Calculated properties

According to GFN1-xTB (tight binding), Ga3AlO6 in Cm (-2% uniaxial strain along [001]) has a strain-induced change in total energy of 2.561 meV/atom and a uniaxial stress (tension positive) of -3.731 GPa.